Task: estimate the r2SCAN+SOC result for Ba2MnS3 (Cmcm).
Answer: m_orb(Mn) for M ∥ [140] 0.007 μ_B and Mn orbital moment for magnetization along the c axis 0.005 μ_B

Task: estimate the r²SCAN result for MoNiAsO (Pmmn).
Answer: Mo 4d orbital occupancy per atom 4.5, occupied Mo 4d band centre relative to E_F -3.28 eV, Ni 3d orbital occupancy per atom 8.9, occupied Ni 3d band centre relative to E_F -2.03 eV, As 4s orbital occupancy per atom 1.6 and occupied As 4s band centre relative to E_F -12.52 eV

Task: estimate the r2SCAN with HSE06 band edges result for a Cr-on-Hf substitution (Cr_Hf) in CaBi2HfO6 (R3) (under the most favorable growth conditions for the defect) (remark: further charges may be stable).
Answer: E_form (E_F at midgap) 0.11 eV

Q: What does r2SCAN+SOC give for SrTcO3 (Imma)?
A: The Tc orbital moment for magnetization along the a axis is -0.039 μ_B and the m_orb(Tc) for M ∥ b is -0.038 μ_B.

Q: What does HSE06+SOC give for SiGe (Ge content 81.25%)/SiSn (Sn content 9.375%) (substrate: Si0.25Ge0.75(001)) (remark: the electron barrier from the first layer into the second missed its lab check)?
A: The VBM of Si0.1875Ge0.8125 relative to Si0.90625Sn0.09375 is 0.402 eV and the calculated bandgap of Si0.90625Sn0.09375 is 0.804 eV.

Q: What does r2SCAN+U give for CoMnP2O7 (P1)?
A: The 1D u_rms(Co) at 0 K is 0.042 Å, the 1D u_rms(Mn) at 0 K is 0.047 Å, the 1D u_rms(P) at 0 K is 0.039 Å and the 1D u_rms(O) at 0 K is 0.059 Å.

Q: What does r²SCAN give for SrCaCu2F8 (I-4)?
A: The rms thermal displacement of F atoms parallel to c at 298 K is 0.144 Å and the u_rms,⊥c(F, 298 K) is 0.130 Å.

Task: estimate the r2SCAN+rVV10 shifted to the HSE06 gap result for CsAuBrCl2 (I4/mmm).
Answer: real refractive index (589 nm) 1.95

Task: estimate the r²SCAN result for CoIr5Ga4 (P4/mmm).
Answer: Co 3d orbital occupancy per atom 7.6, occupied Co 3d band centre relative to E_F -2.53 eV, Ir 5d orbital occupancy per atom 8.1, occupied Ir 5d band centre relative to E_F -3.47 eV, Ga 4s orbital occupancy per atom 1.0 and occupied Ga 4s band centre relative to E_F -8.62 eV

Task: estimate the r²SCAN result for SrPdRuO6 (P312).
Answer: spin-wave stiffness constant D 148 meV Å² and A_exch 0.96 pJ/m

Task: estimate the r2SCAN+rVV10 result for cuprous oxide (110)/Cu2CdSnTe4(001).
Answer: separation work 0.95 J m⁻² and interfacial dipole energy 0.30 eV

Task: estimate the DD-RSH-CAM result for a vanadium-on-Zn substitution in Ca3Cu2Zn2As4 (P-3m1).
Answer: acceptor level (-/0) above E_v 0.71 eV and acceptor level (-/0) below E_c 0.06 eV